Within RPBE on rescaled rev-vdW-DF2 geometries, C adsorbed on Si-terminated CoSi₂(111) (2.0 C atoms per nm², energetically preferred site) (remark: the same calculation in rev-vdW-DF2 missed its lab check on pure metals; the thin clean slab is slightly more stable with its upper planes slid) is found to have an adsorption energy (C taken from gaseous CH4 minus 2 H2, negative if exothermic) of 3.51 eV.
Te-doped InAs (F-43m, 2.8×10²⁰ cm⁻³, 1.56% of As sites substituted) (neutral dopant repeated periodically, cell clamped at the dopant-free r2SCAN+rVV10 lattice, SO coupling ignored) was studied in LAK on r²SCAN geometries (remark: the same calculation in HSE06 missed its lab check; the sampled k-points may miss some valleys), where its rise of the absorption edge (undoped host with as many electrons in jellium) equals 1.149 eV, its optical effective mass (undoped host with as many electrons in jellium) equals 0.242 m_e and its unscreened plasma energy (undoped host with as many electrons in jellium) equals 1.26 eV.
Within rev-vdW-DF2, the band of the antisymmetric N-C stretch of CH3 bonded to N (mixed with the skeletal bend at Si bonded to two C and two N; rock of CH3 bonded to N; one mode per cell) at the reacting site after the step N-H* + SiMe3(NMe2) → N-SiMe2(NMe2)* + CH4 on β-Si3N4(0001) with 6.0 NH2 and 6.0 NH per nm² (1.5 nm² cell) (remark: not checked against measurements; the product may have lower forms) is found to have an infrared intensity (per cell, field normal to the surface) of 3.7 km/mol.
the aqueous oxidation of the Si-Si bond of Si(SiH3)(NH2)(OH)-SiH3 (a cluster model of silicon with nitrogen) by H2O2 (3 extra explicit H2O, [etchant] = 1 M, multistep oxidation pathway) was studied in ωB97M-V/SMD//B3LYP-D4 (remark: this method missed its lab check), where its Gibbs energy barrier at 25 °C (largest rise from the reactants or any minimum reached first) equals 68.9 kJ/mol, its log10 of the Eyring rate per bond in s⁻¹ (25 °C, 1 mol/L of etchant) equals 0.7 and its log10 of the second-order Eyring rate constant per bond in L mol⁻¹ s⁻¹ (25 °C, dilute limit) equals 0.7.
Within rev-vdW-DF2, V₂P (Pnma) is found to have a highest phonon frequency, without LO-TO splitting of 497 cm-1, a zero-point energy of 0.051 eV/atom and a vibrational entropy at 298 K per mole of formula units of 67.1 J/(mol K).
an unsupported 6-cation-layer ZrO₂ (100) slab cleaved from the centrosymmetric orthorhombic Pbcn phase (ε_∥ = +1.5% (biaxial), both faces clean, (hkl) in the 5.0 × 5.6 × 5.2 Å setting) was studied in one-shot HSE06 on r²SCAN+rVV10 orbitals and geometries (remark: not checked against measurements), where its energy of the equally strained crystal that it was cut from relative to the bulk monoclinic (P21/c) phase without strain equals 100.9 meV per cation.
Within RPBE//r²SCAN+rVV10, the reaction Ge (second layer) + Si (top layer) → Ge (top layer) + Si (second layer) (direct exchange between the top two layers; the two bonded atoms swap places directly, with no adatom or vacancy to help) on hydrogen-terminated Si(001)-2×1 surface, in-plane strain +1.5% (positive = tensile) (2.44 nm² surface cell) (remark: not checked against measurements; a bare dimer is flat rather than buckled in some state; on this stretched face a flat dimer may be lower) is found to have a reaction energy of 0.10 eV.
Within HSE06 on r²SCAN geometries, a Zn atom (bonded to 4 O; 2.98 Å from the defect) at an O vacancy holding two H (charge 0; as two H on metals; the missing O was bonded to 3 In and 1 Zn; nearest metals In at 2.1 Å, Zn at 2.1 Å, In at 2.2 Å, In at 2.6 Å and Zn at 2.9 Å) in In-Zn-O in the amorphous phase (In:Zn at. ratio 1:3) (remark: such values missed their lab check; a learned potential made the glass) is found to have a quadrupole coupling C_Q of ⁶⁷Zn of 13.7 MHz.
monoclinic (P21/c) Hf0.5Zr0.5O2 with Co on 9.38% of the cation sites and compensating vacancies on 4.69% of the O sites (stress-free, one quasi-random Zr15Hf14Co3O61 cell) was studied in DFT (LDA) (remark: not checked against measurements), where its energy relative to the polar Pca21 phase equals -38.7 meV per formula unit.
Within B2GP-PLYP-D3(BJ)//ωB97X-D3(BJ), gaseous IrCp(thf) (name: (cyclopentadienyl)(tetrahydrofuran)iridium) (remark: a ground state's spin is unsure) is found to have an electronic energy of the singlet relative to the triplet of -0.04 eV.
RuCl₂* → RuCl* + Cl* on the Al-terminated RuAl(100) surface was studied in rev-vdW-DF2, where its Ru-Cl distance in the transition state (breaking bond) equals 3.13 Å, its magnitude of the transition state's imaginary frequency (rigid slab) equals 68 cm-1, its net Bader charge on the adsorbate in the transition state equals -3.03 e and its zero-point correction to the forward barrier equals -0.02 eV.
O adatom on Rh(111) already carrying 6.0 CO species/nm² (surface cell area 1.01 nm²) was studied in rev-vdW-DF2 (remark: this method missed its lab check on clean surfaces), where its formation energy (against H2O(g) and H2(g)) equals 0.53 eV and its change in adsorption energy from the clean surface (positive if weaker) equals 0.32 eV.